r2SCAN run on Cd4Pt4K3 [I-43m, cubic] finished: phonon-limited resistivity at room temperature along the most conductive direction (r2SCAN) = 35.17 μΩ cm
r2SCAN run on SnHf3O8 [P-1, triclinic], temperature: 300 finished: c-axis lattice thermal conductivity at room temperature from the Boltzmann transport equation with r2SCAN = 5.45 W m-1 K-1
r2SCAN+rVV10 run on Ag2ZnSiS4 [I-4], (101) surface finished: surface formation energy = 0.58 J m-2
G₀W₀@r2SCAN, before the exciton run on benitoite-type TiBaSi3O9 finished: calculated G0W0 band gap without excitonic effects = 6.21 eV
r2SCAN run on BiGa2Sc5 [I4/mcm, tetragonal], (105)-oriented surface finished: surface formation energy = 1.16 J m-2
the Boltzmann equation for a metal (on r2SCAN's electron-phonon coupling, with PBEsol's spin-orbit correction) run on IrLaGe3 [I4mm, tetragonal] finished: electron λ_mfp (300 K, r2SCAN, any SOC correction applied) = 8.6 nm, phonon-limited electrical resistivity at room temperature = 28.17 μΩ cm, r2SCAN square-wire resistivity ρ (w = 8 nm, T = 300 K, any SOC correction included) = 39.3 μΩ cm, electron Drude lifetime τD at room temperature from r2SCAN, with spin–orbit correction if any = 13.2 fs, resistivity anisotropy ρ_max/ρ_min (r2SCAN, with any spin-orbit correction) = 1.42, r2SCAN electron-phonon resistivity at room temperature in the lowest-resistivity direction, including any SOC correction = 22.64 μΩ cm
r2SCAN+rVV10 run on Ag2Ga2Te3Se [C2], temperature: 450 finished: c-axis lattice thermal conductivity at 450 K from the Boltzmann transport equation with r2SCAN = 0.70 W m-1 K-1
r2SCAN run on Cd2MoO4(SeO3) [P21] finished: G-modulus = 19 GPa, modulus of elasticity = 50 GPa